When BF3 adsorbed on bare rutile TiO2(110) (coverage 0.87 per nm², intact) is calculated with ωB97M-V//r2SCAN+rVV10 (remark: not checked against measurements; depends on the slab's thickness; at best metastable, as a reacted form is lower in r2SCAN+rVV10), the adsorption energy (negative if bound) is -1.11 eV.
When the gas-phase reaction Ti(NMe2)3(iPr-amd) → Ti(NMe2)3 + iPr-amd (iPr-amd: N,N'-diisopropylacetamidinato) is calculated with ωB97M(2)//PBE0-D3(BJ) (remark: not checked against measurements), the bond strength as the dissociation enthalpy at T = 298 K is 399.9 kJ mol⁻¹.
We ran r2SCAN-D4//ωB97X-D3(BJ) on the gas-phase dissociative ionization e⁻ + AgO → Ag + O⁺ + 2 e⁻ (remark: not checked against measurements) and found that its reaction threshold energy from thermochemistry at 0 K is 15.87 eV.
We ran DD-r2SCAN on a vacancy of Zn in InGaZnO4 (space group P2/m) (with its cations ordered, net spin 0 μB at charge 0 and 1 μB at charge -1, in a metastable form at charge 0) (remark: one charge is never the lowest (negative U); may be a broken-symmetry spin state) and found that its (0/-) thermodynamic transition level above the valence band edge is 1.37 eV and its (0/-) thermodynamic transition level below the conduction band edge is 2.71 eV.